Simulation summary

Task: estimate the r2SCAN+rVV10 result for t-KNbO3(001) (space group P4mm) between Ru-terminated RuAl(001) electrodes in short circuit (16 cation planes thick, ending in NbO2 below and KO above, CsCl-type RuAl strained to fit the film, abrupt single-domain model, polarized toward the top interface, planes counted from the interface that the polarization points away from) (remark: not checked against measurements; the electrode is strained by up to 5.8%).
Answer: out-of-plane polar offset Δz(cation–anion) at cation plane 13 0.11 Å, out-of-plane polar offset Δz(cation–anion) at cation plane 14 0.04 Å, out-of-plane polar offset Δz(cation–anion) at cation plane 15 0.11 Å and out-of-plane polar offset Δz(cation–anion) at cation plane 16 -0.22 Å